Simulation summary

Q: What does r2SCAN on HSE06 geometries give for a Hf-site vacancy in ordered Hf$_{0.5}$Zr$_{0.5}$O$_{2}$ (Pc, no. 7) (polar orthorhombic phase, Hf and Zr in alternate (001) planes, charge -3, spin 1/2, about C1 symmetry, nucleus: O with 2 Zr at 2.15 to 2.31 Å, 2 Hf at 2.16 to 2.26 Å and 1 O at 2.20 Å, 2.2 Å from the atom with the most spin) (remark: this charge is never the stable one; in a test radical the isotropic part was over 25% off the all-electron value)?
A: The ¹⁷O isotropic hyperfine coupling constant is -60.9 MHz and the anisotropic ¹⁷O hyperfine coupling constant b (A∥ = a + 2b) is -31.7 MHz.

Q: What does HSE06 hybrid DFT give for C at an interstitial site in m-zirconia (charge +1, spin 1/2, about C1 symmetry, nucleus: O with 4 Zr at 2.10 to 2.26 Å, 2.57 Å from the atom with the most spin) (remark: this charge is never the stable one)?
A: The ¹⁷O isotropic hyperfine coupling constant is -15.9 MHz, the anisotropic ¹⁷O hyperfine coupling constant b (A∥ = a + 2b) is -2.75 MHz, the nuclear quadrupole coupling constant of ¹⁷O is -0.96 MHz, the EFG asymmetry parameter η is 0.33, the site spin magnetisation (Voronoi-cell integration) is 0.019 electrons and the N$_{s}$↑ − N$_{s}$↓ in the atom's PAW sphere is 0.002 electrons.

Q: What does HSE06 hybrid DFT give for Cu at an interstitial site in α-quartz silica (P3$_{2}$21, no. 154) (charge +2, spin 1/2, about C1 symmetry, nucleus: O with 2 Si at 1.63 to 1.66 Å, 2.44 Å from the atom with the most spin)?
A: The ¹⁷O isotropic hyperfine coupling constant is -9.12 MHz, the anisotropic ¹⁷O hyperfine coupling constant b (A∥ = a + 2b) is -2.58 MHz, the nuclear quadrupole coupling constant of ¹⁷O is -4.80 MHz, the EFG asymmetry parameter η is 0.88, the site spin magnetisation (Voronoi-cell integration) is 0.011 electrons and the N$_{s}$↑ − N$_{s}$↓ in the atom's PAW sphere is 0.001 electrons.

Q: What does HSE06 hybrid DFT give for interstitial H next to interstitial O in HfO2 (Pca21) (charge 0, spin 1/2, about C1 symmetry, nucleus: O with 1 H at 0.99 Å and 3 Hf at 2.14 to 2.40 Å, part of the defect, 2.29 Å from the atom with the most spin) (remark: this charge is never the stable one; the electron may be partly the host's own)?
A: The ¹⁷O isotropic hyperfine coupling constant is -10.2 MHz, the anisotropic ¹⁷O hyperfine coupling constant b (A∥ = a + 2b) is -2.92 MHz, the nuclear quadrupole coupling constant of ¹⁷O is -4.56 MHz, the EFG asymmetry parameter η is 0.28, the site spin magnetisation (Voronoi-cell integration) is 0.014 electrons and the N$_{s}$↑ − N$_{s}$↓ in the atom's PAW sphere is 0.001 electrons.

Q: What does DD-PBE0 on HSE06 geometries give for C at an interstitial site in α-alumina (charge +1, spin 1/2, about C1 symmetry, nucleus: O with 1 C at 1.37 Å and 3 Al at 1.85 to 2.02 Å, 1.37 Å from the atom with the most spin) (remark: this charge is never the stable one)?
A: The ¹⁷O isotropic hyperfine coupling constant is -6.88 MHz, the anisotropic ¹⁷O hyperfine coupling constant b (A∥ = a + 2b) is -13.8 MHz, the nuclear quadrupole coupling constant of ¹⁷O is -5.85 MHz and the site spin magnetisation (Voronoi-cell integration) is 0.069 electrons.

Task: estimate the HSE06 hybrid DFT result for Al on the Si site in HfSiO$_{4}$ (hafnium silicate) (I4$_{1}$/amd, no. 141) (charge +1, spin 1, about C2 symmetry, nucleus: O with 1 Si at 1.63 Å and 2 Hf at 2.11 to 2.32 Å, 2.75 Å from the atom with the most spin, mean of 2 alike) (remark: a lower, rearranged state exists).
Answer: ¹⁷O isotropic hyperfine coupling constant -2.71 MHz, anisotropic ¹⁷O hyperfine coupling constant b (A∥ = a + 2b) -3.23 MHz, nuclear quadrupole coupling constant of ¹⁷O 3.09 MHz, EFG asymmetry parameter η 0.77, site spin magnetisation (Voronoi-cell integration) 0.035 electrons and N$_{s}$↑ − N$_{s}$↓ in the atom's PAW sphere 0.001 electrons

Q: What does r2SCAN on HSE06 geometries give for the vacancy-Sn pair ($\mathrm{V_{Zn}}$–$\mathrm{Sn_{Zn}}$) in wurtzite zinc oxide (P6$_{3}$mc, no. 186) (charge +1, spin 1/2, about C1 symmetry, nucleus: O with 3 Zn at 2.00 to 2.01 Å, with the most spin) (remark: in a test radical the isotropic part was over 25% off the all-electron value)?
A: The ¹⁷O isotropic hyperfine coupling constant is -68.4 MHz and the anisotropic ¹⁷O hyperfine coupling constant b (A∥ = a + 2b) is -82.7 MHz.

Q: What does DD-PBE0 on HSE06 geometries give for Fe on the Ti site in anatase (titanium dioxide) (charge 0, spin 2, about D2d symmetry, nucleus: O with 2 Ti at 1.91 to 1.95 Å and 1 Fe at 1.96 Å, 1.96 Å from the atom with the most spin, mean of 4 alike)?
A: The ¹⁷O isotropic hyperfine coupling constant is -13.7 MHz, the anisotropic ¹⁷O hyperfine coupling constant b (A∥ = a + 2b) is -1.38 MHz, the nuclear quadrupole coupling constant of ¹⁷O is -2.78 MHz and the site spin magnetisation (Voronoi-cell integration) is 0.082 electrons.